{"compound": "Tl2Ti2O7", "space_group": "Fd-3m", "method": "HSE06 hybrid DFT", "calculated least direct gap [eV]": 0.90}